Calculated properties

At the r2SCAN shifted to the HSE06 gap level, Cs2ScPu3O12 (R-3m) shows a zero-frequency electronic refractive index of 2.16, an electronic part of the relative permittivity (εel) of 4.65, a refractive index at 589 nm of 2.33, a double refraction at long wavelengths of 0.156, a birefringence value (Δn) at λ = 589 nm of 0.353 and an optical absorption edge at 1 μm⁻¹ (direct transitions only) of 2.56 eV.

At the r2SCAN+rVV10 level, NaSbBr4 (No. 5) shows a density of states effective mass of holes of 7.0 m_0, a NV (300 K) of 4.6e+20 per cm³ and a ΔE(VB1–VB2) of 0.62 eV.

At the r2SCAN+rVV10 shifted to the HSE06 gap level, TaBrCl4 (No. 2) shows a refractive index at 589 nm at 40° to the c axis of 2.09, a refractive index at 589 nm in a direction 46° from the a axis of 2.15 and a real part of the refractive index at 589 nm with the electric field 25° off the b axis of 2.21.

At the r2SCAN+rVV10 level, Ti2TaTe6 (C2/m) shows a Te 5p electron count per atom (filled states) of 4.3 and an occupied Te 5p band center relative to the Fermi level of -3.07 eV.

At the r2SCAN level, Ta4Nb5Rh2 (No. 12) shows an elastic constant C46 of -2.8 GPa.

According to r2SCAN, Cu9Al2Ge (No. 123) has an interband ε2 at 3 eV of 9.5 and an interband ε2 at 5 eV of 6.8.

According to r2SCAN, CaNiAlSi2 (I-4m2) has an average net Bader charge per Ca atom of 1.35 e, an average net Bader charge per Ni atom of -0.50 e, an average net Bader charge per Al atom of 1.94 e and an average net Bader charge per Si atom of -1.39 e.

At the r2SCAN level, Cu(O2)(SeO3) (No. 14) shows a conduction-band effective mass of 5.60 m_0.

At the r2SCAN level, ZrSnSb (No. 129) shows a density of states at the Fermi level of 0.37 per eV per atom.

According to r2SCAN+U, Ac2BiNiO6 (No. 12) has a mean Bi Bader volume of 14.4 Å^3, a mean Ni Bader volume of 8.7 Å^3, a mean Ac Bader volume of 21.4 Å^3 and a mean O Bader volume of 13.2 Å^3.

According to r2SCAN, VPdAu (No. 15) has a V 3d electron count per atom (filled states) of 3.8, an occupied V 3d band center relative to the Fermi level of -1.59 eV, a Pd 4d electron count per atom (filled states) of 9.3, an occupied Pd 4d band center relative to the Fermi level of -3.06 eV, an Au 5d electron count per atom (filled states) of 9.6 and an occupied Au 5d band center relative to the Fermi level of -5.08 eV.

At the r2SCAN+rVV10 level, C22H22N4NiO4 (P-1) shows a C 2p electron count per atom (filled states) of 2.6, a VBM-referenced center of mass of the occupied C 2p partial DOS of -5.77 eV, an O 2p electron count per atom (filled states) of 4.7 and a VBM-referenced center of mass of the occupied O 2p partial DOS of -4.33 eV.